DFT results

Task: estimate the r2SCAN meta-GGA result for intermetallic YMg$_{2}$Pd$_{2}$ (space group I4/mmm).
Answer: average QTAIM charge of Y 1.77 e, average QTAIM charge of Mg 1.45 e and average QTAIM charge of Pd -2.34 e

Task: estimate the r2SCAN meta-GGA result for potassium actinium chromium oxide (KAcCr$_{2}$O$_{8}$) (space group P-3m1).
Answer: average QTAIM charge of K 0.90 e, average QTAIM charge of Cr 2.21 e, average QTAIM charge of Ac 2.43 e and average QTAIM charge of O -0.97 e

Q: What does r²SCAN+U give for cesium sodium titanium fluoride (Cs$_{2}$NaTi$_{3}$F$_{12}$) (space group R-3m)?
A: The average QTAIM charge of Cs is 0.95 e, the average QTAIM charge of Na is 0.91 e, the average QTAIM charge of Ti is 2.20 e and the average QTAIM charge of F is -0.79 e.

Q: What does r2SCAN meta-GGA give for intermetallic Y$_{2}$RhPd (space group Fm-3m)?
A: The average QTAIM charge of Y is 1.63 e, the average QTAIM charge of Rh is -1.77 e and the average QTAIM charge of Pd is -1.49 e.

Task: estimate the r2SCAN meta-GGA result for Y5Al2Bi (space group I4/mcm).
Answer: average QTAIM charge of Y 1.26 e, average QTAIM charge of Al -2.13 e and average QTAIM charge of Bi -2.01 e

Q: What does r²SCAN+U give for Rb2NpBr2Cl4 (space group I4/mmm)?
A: The average QTAIM charge of Rb is 0.90 e, the average QTAIM charge of Np is 2.27 e, the average QTAIM charge of Br is -0.65 e and the average QTAIM charge of Cl is -0.69 e.

Task: estimate the r²SCAN+rVV10 result for RbLa$_{2}$CuSe$_{3}$S (space group Cmcm).
Answer: average QTAIM charge of Rb 0.81 e, average QTAIM charge of La 1.83 e, average QTAIM charge of Cu 0.39 e, average QTAIM charge of Se -1.23 e and average QTAIM charge of S -1.18 e

Task: estimate the r2SCAN meta-GGA result for intermetallic Mg$_{6}$AgAl$_{2}$ (space group P-62m).
Answer: average QTAIM charge of Mg 1.42 e, average QTAIM charge of Ag -3.10 e and average QTAIM charge of Al -2.70 e